DFT results

Within r2SCAN+rVV10, one N atom on free-standing monolayer h-BN with a four-atom hole (one N and its three neighbours) whose 6 rim atoms are replaced by O (remark: not checked against measurements) is found to have a further energy gain over its best ordinary site (at a site where it displaces an atom of the sheet, at coarser settings) of 0.93 eV.